1. ordered HgS0.8Se0.2 in I-4m2: DFT (PBEsol) formation energy from the elements -0.18 eV/atom
2. NiCuAl2 in Cm: DFT (PBE) formation energy from the elements -0.39 eV/atom
3. HfZrGeSnO8 in I-4: DFT (PBE) formation energy from the elements -2.54 eV/atom
4. ordered TlCl0.8I0.2 in P4/mmm: PET-OMAD-S (machine-learned potential) formation energy from the elements -0.84 eV/atom
5. ScTaSe2Te2 in P-6m2: MACE-MPA-0 (machine-learned potential) (remark: doubtful: it includes the strain energy of another functional's geometry) formation energy from the elements -0.73 eV/atom
6. HfWO5 in I4mm: revPBE formation energy from the elements -2.49 eV/atom
7. defect chalcopyrite cadmium gallium telluride: WC formation energy from the elements -0.33 eV/atom
8. InBN2 in P3m1: MACE-MPA-0 (machine-learned potential) formation energy from the elements 0.13 eV/atom
9. InGaNSb in P3m1: DFT (PBEsol) formation energy from the elements 0.03 eV/atom
10. Y2SbTe2S in P-3m1: DFT (r2SCAN) formation energy from the elements -1.18 eV/atom
11. WS3 in P6/mmm: SevenNet-l3i5 (machine-learned potential) (remark: doubtful: it includes the strain energy of another functional's geometry) formation energy from the elements 0.02 eV/atom
12. SnZnO2 in R3m: DFT (PBEsol) formation energy from the elements -1.17 eV/atom
13. ZnCuSi in P-62m: DFT (r2SCAN) (remark: doubtful: it includes the strain energy of another functional's geometry) formation energy from the elements 0.21 eV/atom
14. Cd3Zn3P4 in P-42m: DFT (PBE) formation energy from the elements 0.07 eV/atom
15. Ta5As6 in P63/mcm: DFT (PBE) (remark: doubtful: it includes the strain energy of another functional's geometry) formation energy from the elements -0.19 eV/atom
16. ZnCdIn4Se8 in C2: DFT (r2SCAN) formation energy from the elements -0.74 eV/atom
17. PbSnCSe in P3m1: DFT (LDA) formation energy from the elements 0.60 eV/atom
18. InGaPSb in Pmm2: AM05 (remark: doubtful: it includes the strain energy of another functional's geometry) formation energy from the elements -0.13 eV/atom
19. Ni3CuIn2 in P-6m2: DFT (PBE) formation energy from the elements 0.01 eV/atom
20. Y2Sc3Al2N7 in R3m: PET-MAD-S 1.6+D3(BJ) (machine-learned potential) formation energy from the elements -1.88 eV/atom
21. Ca2MnB6O12 in R-3: PBE+U formation energy from the elements -2.92 eV/atom
22. SrLaCuO4 in Cmcm: MACE-MPA-0 (machine-learned potential) formation energy from the elements -2.38 eV/atom
23. V2AlGaO6 in R3: PW91 (remark: doubtful: it includes the strain energy of another functional's geometry) formation energy from the elements -2.41 eV/atom
24. ordered In2S1.5Te1.5 in C2/m: DFT (LDA) formation energy from the elements -0.41 eV/atom
25. CuAgB2C2 in P-3m1: vdW-DF-cx (remark: doubtful: it includes the strain energy of another functional's geometry) formation energy from the elements 0.27 eV/atom
26. RuIrO4 in Cmmm: DFT (PBEsol) formation energy from the elements -1.04 eV/atom
27. RuCo3GeSi3 in R3: DFT (PBE) formation energy from the elements -0.48 eV/atom
28. potassium hexabromoselenate in Fm-3m: DFT (PBEsol) formation energy from the elements -1.07 eV/atom
29. AgGaO2 in P4/mmm: PBE+D3(BJ) formation energy from the elements -0.69 eV/atom
30. HgZnSTe in R3m: DFT (PBE) formation energy from the elements -0.37 eV/atom
31. SnBi2P2I2 in R3m: DFT (LDA) formation energy from the elements -0.13 eV/atom
32. Si2GeO6 in C2: WC formation energy from the elements -2.37 eV/atom